DFT results

compound & space group & theory & electronic density of states at the Fermi level N(E$_{F}$) [per eV per atom] \\
\hline
Ho6Ir2Au & P-6 & DFT-r2SCAN & 0.878 \\
K$_{2}$PdBi$_{2}$ & Cmmm & r2SCAN+rVV10 & 0.446 \\
MnCo4P & P4/nmm & DFT-r2SCAN & 0.521 \\
CaPt2O4 & P42/mmc & DFT-r2SCAN & 0.645 \\
CrO2 & R-3m & r2SCAN+U & 0.558 \\
CsCr$_{2}$F$_{6}$ & Imma & r2SCAN+rVV10 & 0.324 \\
ZrTi3Rh4 & Cmmm & DFT-r2SCAN & 0.92 \\
YThW$_{2}$N$_{6}$ & Imm2 & DFT-r2SCAN & 0.15 \\
CaNiGe & Pnma & DFT-r2SCAN & 0.633 \\
Ta$_{5}$WSe$_{3}$ & Pmmn & r2SCAN+rVV10 & 0.742 \\